Computed values

PBEsol gives Ca₂In (space group Pnma, #62) (r2SCAN structure, axes b < a < c) an a-axis ρ₀λ figure of merit in the constant-mean-free-path approximation of 34.7 ×10⁻¹⁶ Ω m², a ρλ along the b axis at constant λ of 27.5 ×10⁻¹⁶ Ω m², a (ρ₀λ)_c, constant mean free path of 61.0 ×10⁻¹⁶ Ω m² and a resistivity × mean free path (constant MFP, based on direction-averaged conductivity) of 36.7 ×10⁻¹⁶ Ω m².
r2SCAN+rVV10 predicts that tetragonal (P42/nmc) ZrO2 with Mg on 3.12% of the cation sites and compensating vacancies on 1.56% of the O sites (clamped to the polar phase's (111) plane at -1% biaxial strain, in its own lowest orientation, one quasi-random Zr31MgO63 cell) (remark: not checked against measurements) has a smallest pseudocubic lattice constant of 5.070 Å, an intermediate pseudocubic lattice constant of 5.072 Å and a largest pseudocubic lattice parameter of 5.186 Å.
r2SCAN gives O interstitial in a TaN(001)/amorphous HfO₂/TaN(001) stack (6.6 Å from the electrode's outer plane at interface 1, in the amorphous HfO2, 8.0×10¹³ per cm²) (remark: one site in one model; the defect moves or rebonds away from this site) a number of electrons the electrode gains from the defect, from Bader analysis of -0.48, an atoms-in-molecules (AIM) net charge on the oxygen atom of -1.33 e and a d(O–Hf), shortest bond of the O atom of 2.01 Å.
r2SCAN+rVV10 predicts that a full inhibitor layer of hexafluoroacetylacetone (enol) (bound by Hhfac → C5HO2F6* + ½ H2) on pristine Ru(0001) (1.57 nm² cell, 2.5 molecules per nm²) has a work function Φ of 5.46 eV.